First-principles data

When tetragonal TaHfCrO6 (space group P4_2nm) is calculated with r²SCAN+U, the square root of the per-axis mean-square displacement (MSD) of Cr at 298 K is 0.055 Å, the square root of the per-axis mean-square displacement (MSD) of Hf at 298 K is 0.062 Å, the square root of the per-axis mean-square displacement (MSD) of Ta at 298 K is 0.057 Å and the square root of the per-axis mean-square displacement (MSD) of O at 298 K is 0.071 Å. We ran r2SCAN meta-GGA on Ag2Cr3SbS8 (space group R-3m) and found that its square root of the per-axis mean-square displacement (MSD) of Ag at 298 K is 0.116 Å, its square root of the per-axis mean-square displacement (MSD) of Cr at 298 K is 0.080 Å, its square root of the per-axis mean-square displacement (MSD) of Sb at 298 K is 0.083 Å and its square root of the per-axis mean-square displacement (MSD) of S at 298 K is 0.086 Å.